Calculated properties

formula; space group; system; observed; functional; remark; result
orthorhombic Ag2Cs4PAs; Amm2; -; -; PET-MAD-S 1.6 (machine-learned potential); -; "Hill-averaged shear modulus GH 8.64 GPa; Young's modulus E in the Hill approximation 22.33 GPa; VRH Poisson's ratio 0.292; aggregate compressional wave velocity VP 2.443 km/s; transverse elastic wave velocity in the polycrystal 1.324 km/s; Debye characteristic temperature from elastic data 133.3 K"
orthorhombic lanthanum oxide; Pnma; -; La2O3 (C-form, Ia-3): optical gap 5.6 eV (film, onset of strong absorption, UV absorption edge); HSE06; -; calculated minimum direct band gap 4.113 eV
trigonal ordered GeS0.8Se1.2; P3m1; -; -; MS0; -; DOS within ~0.4 eV of EF 0.121 states/eV per atom
orthorhombic Cs4Cu2PBi; Amm2; -; -; LDA; -; volume per atom 33.3 Å3/atom
CSe2; Pbcn; -; -; HSE06+D3; -; volume per atom 33.9 Å3/atom
monoclinic HgSrBa2O4; P2/m; -; -; PET-OMat-S (machine-learned potential); -; volume per atom 20.4 Å3/atom
cubic TaHf; Pm-3m; -2.25% biaxial strain parallel to (001); -; r²SCAN; doubtful; strain energy -1.696 meV/atom
monoclinic ZrIrTe4; P2/m; -; -; r2SCAN+rVV10; -; E_f -0.58 eV per atom